| Crystal | Method | Remark | DC dielectric constant |
|---|---|---|---|
| amorphous N50Si43O7 at 2.838 g/cm³ | r2SCAN | a learned potential made the glass | 7.91 |
| Ta0.58Ge0.25Zn0.09Al0.08Ox glass | r2SCAN | a learned potential made the glass | 13.6 |
| Ge0.44S0.3As0.2Sb0.06 glass | r2SCAN | a learned potential made the glass | 20.4 |
| Si0.78B0.22Ox glass | r2SCAN | a learned potential made the glass | 3.58 |